Within DFT-HSE06, Ga incorporated on the Co sublattice in CoMnV6 [P4/mmm] (substituted fraction x = 1/4) is found to have a substitution energy of -0.4 eV. Within BEEF-vdW, Hf incorporated on the Sr sublattice (next to 8 Ag and 4 Zn) in ZnAg3Sr2 [Fmmm] (substituted fraction x = 1/12) (remark: doubtful: it includes the strain energy of another functional's geometry) is found to have a substitution energy of 2.3 eV. Al incorporated on the Zn sublattice (site 1 of 2) in Zn2Rh4TiMg [P4/mmm] (substituted fraction x = 1/8) was studied in r2SCAN+SOC, where its substitution energy equals -1.7 eV. Hf incorporated on the Nb sublattice in PdFe2Nb8Sb4 [C2] (substituted fraction x = 1/16) was studied in DFT-r2SCAN, where its substitution energy equals -0.4 eV. Mo incorporated on the Nb sublattice (12-fold site) in Nb3Be2 [P4/mbm] (substituted fraction x = 1/18) was studied in MACE-MPA-0 (machine-learned potential), where its substitution energy equals -0.2 eV. Na incorporated on the Ga sublattice (site 1 of 2) in GaSe [P-6m2] (substituted fraction x = 1/16) was studied in MACE-MPA-0+D3(BJ) (machine-learned potential), where its substitution energy equals 0.7 eV. Ag incorporated on the Pd sublattice in Cu4PdTa [F-43m] (substituted fraction x = 1/4) was studied in r2SCAN+SOC, where its substitution energy equals 1.2 eV. Cd incorporated on the Sc sublattice (site 2 of 2) in HfPbSc2O6 [R3] (substituted fraction x = 1/8) was studied in DFT-r2SCAN, where its substitution energy equals 7.6 eV. Within DFT-HSE06, Ti incorporated on the Bi sublattice in BiCd2YO6 [R3] (substituted fraction x = 1/4) (remark: doubtful: it includes the strain energy of another functional's geometry) is found to have a substitution energy of -4.7 eV. Within DFT-PBEsol, Co substituting for Ni in NiAl7 [Fm-3m] (1 in 4) is found to have a substitution energy of 0.3 eV. As incorporated on the Fe sublattice in Fe2MnSi [Fm-3m] (substituted fraction x = 1/16) was studied in PET-OMat-S (machine-learned potential), where its substitution energy equals 2.4 eV. Within r2SCAN+SOC, Al incorporated on the Cd sublattice (site 3 of 3) in Cd3AsI3 [Pm] (substituted fraction x = 1/12) (remark: doubtful: it includes the strain energy of another functional's geometry) is found to have a substitution energy of 0.9 eV. Te incorporated on the Br sublattice in PdTl2Cl3Br [Amm2] (substituted fraction x = 1/4) was studied in DFT-r2SCAN, where its substitution energy equals 1.9 eV. Within HSE06+D3(BJ), Te incorporated on the Se sublattice (site 5 of 5) in Pt3TiS3Se5 [Cm] (substituted fraction x = 1/10) is found to have a substitution energy of 0.2 eV. Within PET-MAD-S 1.6 (machine-learned potential), Zn substituting for Pd (next to 2 Cu, 2 In and 8 Pd) in Pd6CuIn [P4/mmm] (1 in 24) is found to have a substitution energy of -0.9 eV. Within rVV10, Sn substituting for Bi (site 1 of 4) in BiBr [P-1] (1 in 16) is found to have a substitution energy of 0.2 eV. Within DFT-r2SCAN, Pb substituting for Ga (3-fold site) in Ba5Ga5Sn [P-6m2] (1 in 20) is found to have a substitution energy of 0.0 eV. Cl substituting for O (site 3 of 3) in Ru2O5 [C2/c] (1 in 20) was studied in r2SCAN+D3(BJ), where its substitution energy equals 2.3 eV. Within DFT-r2SCAN, vanadium incorporated on the Hf sublattice (site 1 of 4) in NbHf4TiC6 [P3m1] (substituted fraction x = 1/16) is found to have a substitution energy of 1.8 eV. Within DFT-r2SCAN, S substituting for N (next to 6 Y) in YScN2 [P-3m1] (1 in 24) is found to have a substitution energy of 0.7 eV. P incorporated on the Se sublattice (next to 3 Mo) in Mo3TiSe6Te2 [Imm2] (substituted fraction x = 1/12) was studied in SevenNet-0 (machine-learned potential) (remark: doubtful: it includes the strain energy of another functional's geometry), where its substitution energy equals 0.7 eV. Sc incorporated on the Y sublattice in y-Y2Si2O7 (substituted fraction x = 1/8) was studied in DFT-HSE06, where its substitution energy equals 0.8 eV. Au incorporated on the Rh sublattice in Ga2RhRu [P4/mmm] (substituted fraction x = 1/8) was studied in r2SCAN+SOC (remark: doubtful: it includes the strain energy of another functional's geometry), where its substitution energy equals 1.2 eV. F incorporated on the O sublattice (site 4 of 4) in Sn2CaSrO6 [Pmn21] (substituted fraction x = 1/24) was studied in WC (remark: doubtful: it includes the strain energy of another functional's geometry), where its substitution energy equals -0.6 eV. Sn substituting for Si in Pt3Si [C2/m] (1 in 8) was studied in DFT-HSE06, where its substitution energy equals 1.2 eV. Within DFT-HSE06, Ir incorporated on the Pt sublattice (4-fold site) in AlPt3Ca2Si4 [C222] (substituted fraction x = 1/9) is found to have a substitution energy of 0.5 eV. Rh substituting for Be in BeO [P42/mnm] (1 in 16) was studied in MS0 (remark: doubtful: it includes the strain energy of another functional's geometry), where its substitution energy equals 8.9 eV. Within DFT-HSE06, Ta incorporated on the vanadium sublattice in Ni3VSe4 [P-43m] (substituted fraction x = 1/4) (remark: doubtful: it includes the strain energy of another functional's geometry) is found to have a substitution energy of -0.2 eV. In incorporated on the Ni sublattice in NiSi2 [Fm-3m] (substituted fraction x = 1/16) was studied in DFT-HSE06, where its substitution energy equals 5.3 eV. S incorporated on the O sublattice (5-fold site) in CsIO3 [Pmn21] (substituted fraction x = 1/18) was studied in optB88-vdW (remark: doubtful: it includes the strain energy of another functional's geometry), where its substitution energy equals 2.0 eV. Cu incorporated on the Ta sublattice in cubic TaC (substituted fraction x = 1/16) was studied in vdW-DF2 (remark: doubtful: it includes the strain energy of another functional's geometry), where its substitution energy equals 3.7 eV. Pb substituting for Sn (next to 4 Sn and 2 Te) in Sn3Te [P4/mmm] (1 in 24) was studied in r2SCAN+SOC (remark: doubtful: it includes the strain energy of another functional's geometry), where its substitution energy equals -0.1 eV.